First-principles data

a-InGaZnO₄ at a low density of 4.75 g/cm³, O atom (bonded to 3 In at 2.02 to 2.12 Å), no defects, quench #4
functional: HSE06 on r2SCAN geometries
remark: such values missed their lab check; a learned potential made the glass
quadrupole coupling C_Q of ¹⁷O: 6.30 MHz